First-principles data

At the r²SCAN+rVV10 level, SnSi3S4Te4 [P1] shows a mixing energy relative to SiSTe and SnSTe in the P21/c structure of 1.818 meV per atom.